Task: estimate the r²SCAN result for a neutral H interstitial in VW2B2 (P4/mbm) (30-atom cell).
Answer: largest host-atom relaxation distance 0.084 Å

Task: estimate the r²SCAN result for tetragonal Au1 Ni1 Ti2 (P4mm).
Answer: volume per atom 15.1 Å^3/atom

As measured, ZnTiO3 (R-3) has a band gap of 3.1 eV.
Q: What does AK13 give for ilmenite-type zinc metatitanate (R-3)?
A: The calculated widest band gap in the vicinity of the Fermi level is 3.382 eV and the calculated HOMO-LUMO energy gap ΔEHL is 3.382 eV.

Q: What does HSE give for the (100) monoclinic La1 Rh9 Sc2 surface (C2/m) (4.2 Å film)?
A: The calculated band-gap energy is 0.00 eV.

Q: What does HSE give for MoIr5RhGa (Pmmm)?
A: The enthalpy of formation is -0.39 eV per atom.

Q: What does r²SCAN give for Fe_i^× in tetragonal Ca1 Fe1 P2 Ru1 (I-4m2) (25-atom cell, from the pure elements) (remark: doubtful: it includes the strain energy of another functional's geometry)?
A: The formation energy E_f is 3.41 eV.

Q: What does PET-OMAD-S (machine-learned potential) give for tetragonal Au1 Pt1 Sn2 Sr1 (P4/nmm) (remark: without LO-TO splitting)?
A: The top zone-centre optical mode is 192 1/cm.

Task: estimate the HSE result for B_i^× in tetragonal Ca1 N1 Sn1 Y2 (P4/mmm) (30-atom cell).
Answer: electronic DOS in a window of about ±0.4 eV centered on the Fermi energy 0.271 states/eV per atom